reduced-density amorphous InGaZnO4 (ρ = 4.75 g cm⁻³), H atom (neighbours Ga at 1.72 Å (which has 4 O), Zn at 1.73 Å (3 O); nearest O at 2.73 and 2.75 Å) at interstitial H (charge -1; as H on metal; nearest metals Ga at 1.7 Å, Zn at 1.7 Å, Zn at 3.4 Å, In at 3.6 Å and Zn at 3.6 Å) | LAK on r2SCAN geometries (remark: such values missed their lab check, which had only other elements; a learned potential made the glass; usually not the lowest form at this charge) | quadrupole coupling C_Q of ²H: 0.063 MHz | field-gradient asymmetry η: 0.39